We ran hybrid DFT (HSE06) on a Cr substitutional in body-centered cubic gold (12.5% Cr doping) and found that its mean density of states in a window of roughly ±0.4 eV centred on EF is 0.264 states/eV per atom, its spin polarization around the Fermi energy is 14.22 %, its total magnetic moment per cell is 4.425 Bohr magnetons and its largest atomic spin magnetic moment is 4.185 Bohr magnetons. We ran DFT (LDA) on a slab model of the (112̄0) surface of YMg₂As₂ (~11 Å thick, indexed on the ordered crystal's axes, outermost Mg replaced by Al) and found that its work function Φ is 4.25 eV. When the rhombohedral Ir₃Ta(0001) surface [R3̄m] (17.8 Å thick film) is calculated with DFT (r2SCAN), the surface energy σ is 2.83 J m-2. When the triclinic Cu₅Pt₄Ge(100) surface [P1̄] (8.5 Å thick film) is calculated with hybrid DFT (HSE06) (remark: doubtful: the average over energy may be far from the value at the Fermi level itself, and can even change the other way), the mean density of states in a window of roughly ±0.2 eV centred on EF is 0.254 states/eV per atom. We ran DFT-PBEsol on the (11-20) surface of MgCd2S2Te [P3m1] (10.6 Å film) and found that its IP is 5.37 eV. We ran DFT (r2SCAN) on a neutral Ni vacancy (site 1 of 5) in monoclinic Ni₈PtFe₃ [P2/m] (24-site supercell) and found that its average outward relaxation of the first-neighbor shell around the defect is -0.023 angstrom and its maximum host-atom displacement Δr_max is 0.119 angstrom. We ran MACE-MPA-0 (machine-learned potential) on ScIn4N5 [I4/m] and found that its lowest optical phonon frequency at Γ (imaginary shown as negative) is 119.8 cm^-1. We ran DFT-PBEsol on Zr2InAl [Pmmm] and found that its formation enthalpy is -0.41 eV atom⁻¹.